Calculated properties

MnF3 [Pbam, No. 55] by r²SCAN+U -> net magnetic moment μ 1.00 μB/atom
La2MoCrC3 [Cm, No. 8] by DFT-r2SCAN -> net magnetic moment μ 0.00 μB/atom
RbLiHg2F8 [P-1, No. 2] by DFT-r2SCAN -> net magnetic moment μ 0.00 μB/atom
YSc4Mg2 [Cmmm] by DFT-r2SCAN -> net magnetic moment μ 0.00 μB/atom
SrRuO3 [P21/m, No. 11] by DFT-r2SCAN -> net magnetic moment μ 0.00 μB/atom; vs measured: SrRuO3 (orthorhombic): saturation moment per atom = 0.28 μB (low temperature)
Ba2NpRuO6 [Fm-3m, No. 225] by r²SCAN+U -> net magnetic moment μ 0.10 μB/atom
Ag6Cu3F14 [P1, No. 1] by r²SCAN+U -> net magnetic moment μ 0.22 μB/atom
Ba2AcNpN4 [P2/m, No. 10] by DFT-r2SCAN -> net magnetic moment μ 0.22 μB/atom